Within BEEF-vdW on rev-vdW-DF2 geometries, an ordered monolayer of the phosphonic acid C10H6F17O3P (R-PO(OH)2 → RPO3H* + H*, R = 1H,1H,2H,2H-perfluorodecyl, H* on a surface anion) on bare wurtzite ZnO(10-10) (remark: this kind of calculation missed its lab check) is found to have a packing density with the lowest energy per molecule among 1.99, 2.39 and 2.98 of 2.98 molecules/nm².
Within r²SCAN+rVV10 on rev-vdW-DF2 geometries, an ordered monolayer of the carboxylic acid C7H6O2 (R-COOH → RCOO* + ½ H2, R = phenyl) on bare CoSi2(111), ending in a Si-Co-Si trilayer (remark: this kind of calculation missed its lab check) is found to have a preferred areal density based on per-molecule energy (3.28 versus 4.1) of 4.10 molecules/nm².